tetragonal TiSnTe4 (I-4), Al(Sn) center, 1 in 5 by BEEF-vdW (remark: doubtful: it includes the strain energy of another functional's geometry) → substitution energy E_sub -0.16 eV
rhombohedral SrHgO2 (R-3m), In(Hg) center, 1 in 7 by r2SCAN → M_tot per cell 1 μ_B, maximum local spin moment 0.202 μ_B
rhombohedral sodium hexafluorogallate (R-3), Zn(Ga) center, 1 in 4 by DD-RSH-CAM → M_tot per cell 1 μ_B
tetragonal aluminum monoxycarbide (I-42d), (110) surface, 9.4 Å film by rVV10 (remark: doubtful: it includes the strain energy of another functional's geometry) → E_surf 2.08 J/m2
tetragonal Mg2ZrRh (P4mm), (110) surface, 4.6 Å film by PBEsol → electronic DOS in a window of about ±0.2 eV centered on the Fermi energy 0.821 states/eV per atom
trigonal magnesium orthosilicate (P-3m1), Na(Mg) center (site 1 of 2), 1 in 12 by r2SCAN → M_tot per cell 1 μ_B, maximum local spin moment 0.061 μ_B
monoclinic MgMn4O8 (C2), N(O) center (site 4 of 4), 1 in 16 by HSE06 → calculated widest DOS gap near the Fermi level EF 1.750 eV, calculated occupied-unoccupied gap 1.750 eV, M_tot per cell 1 μ_B, maximum local spin moment 3.695 μ_B
monoclinic Cu2NiSnO4 (P2/m) by r2SCAN → a 5.331 Å, unit-cell edge length b 3.157 Å, c-axis lattice parameter 6.044 Å